Computed values

LAK on r2SCAN geometries gives an O atom (bonded to 1 In and 2 Ga; 2.76 Å from the defect) at interstitial H (charge -1; as a hydroxyl; nearest metals Zn at 2.7 Å, In at 2.7 Å, Ga at 3.0 Å, Ga at 3.1 Å and In at 3.2 Å) in a-InGaZnO4 at a low density of 5.24 g/cm³ (remark: such values missed their lab check; a learned potential made the glass; metals trap two of the electrons, and in HSE06 such forms are almost never as stable as charge +1; includes a lasting rearrangement of the glass) an oxygen-17 quadrupolar coupling C_Q of 3.82 MHz.